Computed values

* SiMeCl3 adsorbed on bare anatase TiO2(101), adsorbed without dissociation, 0.86/nm²: r2SCAN+rVV10 (remark: at best metastable, as a reacted form is lower in r2SCAN+rVV10) surface preparation energy (distortion to the adsorption geometry) 0.04 eV, E(adsorbate in adsorbed geometry) − E(relaxed free adsorbate) 0.02 eV, interaction term of the adsorption energy, with adsorbate and surface in their deformed geometries -0.87 eV, nonlocal vdW term of the adsorption energy -0.39 eV
* surface reaction Mo(CH2CHCH2)* + H* = Mo* + CH3CHCH2* on the (321) facet of Mo: rev-vdW-DF2 (remark: this method puts whole depositions too far uphill) ΔrE for separately adsorbed species 0.78 eV
* Si(100)-(2×1), with one H on each dimer atom versus amorphous SiO2 with 4.1 OH per nm², initial uptake of bis(2,4-dimethylpentadienyl)ruthenium with no inhibitor, precursor at 10 Pa: transition-state theory on HSE06-D3(BJ)//r2SCAN+rVV10 (no better than guessing on published processes) (remark: r2SCAN+rVV10 missed its lab check on sticking probabilities; first steps on ideal surfaces, not a film's selectivity; one patch of a glass that a learned potential made; the slab has a lower form; this approach missed its lab check on selectivity; uptake on H-terminated Si may be too low; uptake on SiO2 is rough) log10 of the uptake rate on hydrogen-terminated silicon relative to SiO2 at 250 °C -7.5, log10 of the uptake rate on hydrogen-terminated silicon relative to SiO2 at 350 °C -6.7
* (0001)-oriented cobalt with a clean surface, etch step CHF3(g) → CHF2 (on 2 Co) + F (on 3 Co) (CHF3 breaking its C-F bond), periodic surface cell, 0.84 nm² in area: RPBE//r2SCAN+rVV10 (remark: not checked against measurements) adsorption energy before reaction (negative if bound) 0.16 eV, reaction energy from the separated reactants to the product 0.55 eV
* m-zirconium(IV) oxide, mercury-for-zirconium substitution, M_tot = 0 μ_B at q = 0, M_tot = 1 μ_B at q = -1, metastable state at q = -1: HISS (remark: one charge is never the lowest (negative U); such values missed their lab check) vertical photoionisation energy for electron release from charge state -1 3.00 eV
* amorphous Si3N4 with 4.3 NH2 and 4.3 NH per 100 Å² of surface, dicarbonyl(methylcyclopentadienyl)(nitrosyl)molybdenum adsorbed on a full inhibitor layer of acetylacetone (enol) (bound by Hacac + NH2* → C5H7O2* + NH3; 3.4 per nm²), less one molecule per cell,, 1.16 nm² of surface per supercell: transition-state theory on HSE06-D3(BJ)//r2SCAN+rVV10 (remark: not checked against measurements; one patch of a glass that a learned potential made; the slab has a lower form; with estimated vibrations) activation energy of non-dissociative desorption at 250 °C (Arrhenius) 0.73 eV, decadic logarithm of the molecular desorption rate constant in s⁻¹ at 150 °C 9.2, decadic logarithm of the molecular desorption rate constant in s⁻¹ at 250 °C 10.9, decadic logarithm of the molecular desorption rate constant in s⁻¹ at 350 °C 12.0
* polar Pca2_1 Hf0.5Zr0.5O2(001) slab between the (110) faces of two molybdenum electrodes shorted together, 8 cation planes thick, ordered alloy, bcc Mo strained to fit the film, abrupt single-domain model, polarization counted from cubic fluorite, with Ta in place of all the outermost cations and 1/2 O added for each outermost cation at its top interface, polarized toward the top interface, at the interface that the polarization points toward: r2SCAN+rVV10 (remark: not checked against measurements) areal density of contacts between oxygen in the film and molybdenum in the electrode 17.7 per nm², minimum distance between O in the film and Mo in the electrode 2.10 Å, average O–Mo contact length (O in the film, Mo in the electrode) 2.24 Å, areal density of contacts between tantalum in the film and molybdenum in the electrode 27.8 per nm², minimum distance between Ta in the film and Mo in the electrode 2.70 Å, average Ta–Mo contact length (Ta in the film, Mo in the electrode) 3.20 Å
* decomposition step of surface-bound cyclic CH2CH2CH2CHCH to cyclic CH2CH2CHCHCH plus adsorbed H on Ni/Si-terminated NiSi(111): rev-vdW-DF2 transition-state C–H bond length for the bond being broken 1.46 Å, modulus of the imaginary harmonic frequency of the transition structure on a rigid slab 799 cm^-1, net adsorbate charge at the transition state from Bader analysis -0.77 e, zero-point energy contribution to the forward activation barrier -0.19 eV
* B/P co-doped amorphous silica (3 B and 2 P per 14 Si, Si28B6P4O75 supercell), reaction P=O + HF → P(F)-OH of one molecule with one P=O bond, at one 1.45 Å bond picked as typical, with the attacked P bonded to O at 1.45, O at 1.57, O at 1.57 and O at 1.58 Å, and the double bond's O to P at 1.45 Å, the 2nd of 2 such: r2SCAN+rVV10 (remark: the glass is a bond-switching model) change in zero-point energy on forming the prereaction complex from the gas-phase molecule and the empty glass 0.07 eV, zero-point energy correction to the transition-state energy relative to the free gas and the empty glass 0.04 eV, ZPE correction to the reaction energy (from the gas-phase molecule and pristine glass) 0.13 eV
* TiN in Fm-3m, free-standing 0.64 nm thick (100) film, 3 atomic layers, 300 K, current along [001]: RPBE on rescaled r2SCAN geometries (remark: not checked against measurements) ballistic conductance per unit width for a Fermi level shift of -0.2 eV 8.64 G₀/nm, ballistic conductance per unit width for a Fermi level shift of -0.1 eV 8.81 G₀/nm, ballistic conductance per unit width for a Fermi level shift of +0.1 eV 8.90 G₀/nm, ballistic conductance per unit width for a Fermi level shift of +0.2 eV 9.09 G₀/nm
* bare α-quartz SiO2(0001), closed by siloxane bridges, reaction Hf(NEtMe)4 → Hf(NEtMe)3* + NEtMe* (dissociative adsorption), slab model with a 1.44 nm² lateral cell: HSE06-D3(BJ)//r2SCAN+rVV10 (remark: not checked against measurements) adsorption energy before reaction (negative if bound) -0.94 eV, best-site reaction energy, separated reactants to product (best of the sites found) 2.05 eV
* neutral complex [Ta(C2H6O7P2)(OH)3(H2O)] in water, octahedral, singlet, ligand bound by 2 phosphoryl O, protonated at alcohol O and phosphoryl O ×2; ligand, in any protonation state: 1-hydroxyethane-1,1-diphosphonate: B3LYP-D4/C-PCM with no outer waters bond length r(O-H) at the H bearing the most positive charge 0.974 Å, vibrational zero-point energy 449.2 kJ/mol, coordination number of Ta 6
* one titanium atom on free-standing monolayer 1H-MoTe2 with oxygen in place of one tellurium of the upper face: HSE06+rVV10 on r2SCAN+rVV10 geometries (remark: not checked against measurements; a trap on the path costs more to leave; assumes that the spin changes freely) penetration barrier from above, relative to the landing site 2.34 eV, through-sheet diffusion barrier from below, starting at the landing site 1.79 eV
* the intermediate in the aqueous cleavage of the Ti-N bond of Ti(OH)3-NH2 (a cluster model of the oxidised surface of a nitride of Ti) by HF with H3O⁺, 3 further explicit waters, etchant at 1 mol/L, its parts already together, a path on which the metal first binds the new group; at this point: with the bond whole and a new group other than water on the metal: B3LYP-D4/C-PCM Ti–N(leaving group) distance 2.187 Å, length of the new Ti-F bond 1.853 Å, angle subtended at the central atom by the added group and the leaving group 88 °
* gas-phase dissociative ionization e⁻ + GeH3Ph → GeH3⁺ + Ph + 2 e⁻: r2SCAN-D4//ωB97X-D3(BJ) (remark: not checked against measurements) reaction threshold energy from thermochemistry at 0 K 11.59 eV
* clean (0001) facet of Ru, reaction Ru(C6H6)(chd) → C12H13Ru* + H* (by C-H scission; Ru(C6H6)(chd) = (benzene)(1,3-cyclohexadiene)ruthenium) at a full inhibitor layer of (dimethylamino)trimethylsilane (bound by SiMe3(NMe2) → SiC5H14N* + ½ H2; 1.9 per nm²), less one molecule per cell,, 1.57 nm² of surface per supercell: r2SCAN+rVV10 partial charge of the reacting Ru atom at the transition state from Bader analysis 0.08 e, partial charge of the reacting C atom at the transition state from Bader analysis -0.29 e, partial charge of the reacting H atom at the transition state from Bader analysis -0.04 e